DFT results

Within PET-OMat-S (machine-learned potential), La5OsSe4 (space group I4/m, #87) is found to have an elastic constant C44 of 21.81 GPa, a Poisson's ratio (Hill average) of 0.280, a longitudinal speed of sound in a polycrystal of 3.796 km/s, a transverse speed of sound in a polycrystal of 2.098 km/s and an elastic Debye temperature of 227.3 K.
Within HSE06+D3, COSe (space group R3m, #160) is found to have a lattice constant a of 6.646 Å, a lattice constant c of 6.036 Å, a density of 2.308 g/cm³, a mean distance to the nearest neighbour of 1.340 Å, a shortest distance from C to its first shell of neighbours of 1.159 Å and a longest distance from C to its first shell of neighbours of 1.159 Å.
Within HSE06 hybrid DFT, MgAl2O4 spinel (space group Fd-3m, #227) (ε_[111] = -1.5%, uniaxial) is found to have a calculated band gap of 7.21 eV.
CrCu3 (space group Pmmn, #59) was studied in DFT (PBEsol), where its lattice constant a equals 4.190 Å, its lattice constant b equals 5.236 Å, its lattice constant c equals 4.419 Å, its density equals 8.313 g/cm³, its mean distance to the nearest neighbour equals 2.526 Å and its shortest distance from Cu to its first shell of neighbours equals 2.518 Å.
Within OFR2, Ag2ZnAlTe4 (space group Ama2, #40) (remark: doubtful: it includes the strain energy of another functional's geometry) is found to have an energy relative to the I-4 order of 10.69 meV/atom.
Within MACE-MPA-0 (machine-learned potential), ScTiCoZn (space group P4mm) (remark: without LO-TO splitting) is found to have a highest zone-center phonon of 212 cm⁻¹.
As2S3 (space group P-1, #2) was studied in r²SCAN+D3(BJ), where its hole mass (harmonic mean over directions) equals 1.336 m_e.
Within DFT (PBEsol), Sr2Pt3AuGa4 (space group P-4m2, #115) (fixed Sr2Pt3AuSn4 cell) (remark: doubtful) is found to have a density of states within about 0.2 eV of the Fermi level of 0.490 states/eV per atom.